Simulation summary

formula; space group; functional; result
orthorhombic RhAsS; Pmn2₁; r2SCAN meta-GGA; "average Bader volume per Rh atom 15.5 Å3; average Bader volume per As atom 16.9 Å3; average Bader volume per S atom 18.2 Å3"
monoclinic BaBiMgF₇; P2₁/c; r2SCAN meta-GGA; "average Bader volume per Ba atom 24.2 Å3; average Bader volume per Bi atom 16.4 Å3; average Bader volume per Mg atom 4.5 Å3; average Bader volume per F atom 14.5 Å3"
monoclinic Ni₆GaAl₃; P2₁/m; r2SCAN meta-GGA; "average Bader volume per Ni atom 14.4 Å3; average Bader volume per Ga atom 11.7 Å3; average Bader volume per Al atom 5.5 Å3"
tetragonal InGaBi; I4mm; r²SCAN+rVV10; "average Bader volume per In atom 24.8 Å3; average Bader volume per Ga atom 21.0 Å3; average Bader volume per Bi atom 30.2 Å3"
monoclinic Ca₂Zn₂Ge; C2/m; r2SCAN meta-GGA; "average Bader volume per Ca atom 15.3 Å3; average Bader volume per Zn atom 26.3 Å3; average Bader volume per Ge atom 29.6 Å3"
rhombohedral Mn₂CrGeSe₆; R3; r2SCAN meta-GGA; "average Bader volume per Mn atom 11.3 Å3; average Bader volume per Cr atom 11.0 Å3; average Bader volume per Ge atom 16.0 Å3; average Bader volume per Se atom 27.2 Å3"
BaScMg2; P4/mmm; r2SCAN meta-GGA; "average Bader volume per Ba atom 34.2 Å3; average Bader volume per Sc atom 21.8 Å3; average Bader volume per Mg atom 33.7 Å3"
Sc2HfFe; Pnma; r2SCAN meta-GGA; "average Bader volume per Sc atom 13.3 Å3; average Bader volume per Hf atom 26.4 Å3; average Bader volume per Fe atom 27.9 Å3"
monoclinic La₈RuRh₂Ir; P2/m; r2SCAN meta-GGA; "average Bader volume per La atom 31.0 Å3; average Bader volume per Ru atom 35.8 Å3; average Bader volume per Rh atom 36.2 Å3; average Bader volume per Ir atom 38.5 Å3"
LaMg3Pd2; P6/mmm; r2SCAN meta-GGA; "average Bader volume per La atom 27.1 Å3; average Bader volume per Mg atom 8.9 Å3; average Bader volume per Pd atom 37.0 Å3"
hexagonal Mn₅Si₃; P6₃/mcm; r2SCAN meta-GGA; "average Bader volume per Mn atom 11.5 Å3; average Bader volume per Si atom 14.6 Å3"
monoclinic Ni₂AlP; P2₁/c; r2SCAN meta-GGA; "average Bader volume per Ni atom 13.9 Å3; average Bader volume per Al atom 6.9 Å3; average Bader volume per P atom 14.2 Å3"